First-principles data

monoclinic HfO2 (P21/c), Ta on Hf's site next to interstitial N, charge +1, spin 1/2, about C1 symmetry, nucleus: O with 1 Ta at 2.00 Å and 2 Hf at 2.09 to 2.14 Å, 2.93 Å from the atom with the most spin by r2SCAN on HSE06 geometries (remark: this charge is never the stable one; in a test radical the isotropic part was over 25% off the all-electron value) => isotropic ¹⁷O HFCC -5.48 MHz, ¹⁷O dipolar hyperfine coupling T (A∥ = a_iso + 2T) -3.52 MHz